DFT results

HSE06 hybrid DFT predicts that Mg on Al's site next to S on N's site in wurtzite AlN [P63mc] (charge +1, spin 1/2, about Cs symmetry, nucleus: N with 3 Al at 1.90 to 1.96 Å and 1 Mg at 2.12 Å, with the most spin) has an isotropic ¹⁴N hyperfine coupling a of 18.0 MHz, an axial ¹⁴N hyperfine coupling b (A∥ = a + 2b) of 33.0 MHz, a quadrupole coupling eQVzz/h of ¹⁴N of 5.27 MHz, a field-gradient asymmetry η of 0.06, a net spin on the atom (in its Voronoi cell) of 0.698 electrons and a net s spin on the atom (in its PAW sphere) of 0.016 electrons.